CaAg2 (Imma, No. 74) by HSE06 (remark: not checked against measurements) => ρ₀λ product along a (constant mean free path approximation) 11.7 ×10⁻¹⁶ Ω m², b-axis ρ₀λ figure of merit in the constant-mean-free-path approximation 18.4 ×10⁻¹⁶ Ω m², (ρ₀λ)_c, constant mean free path 15.7 ×10⁻¹⁶ Ω m², (ρ₀λ)_avg, average over transport directions, constant mean free path 14.7 ×10⁻¹⁶ Ω m²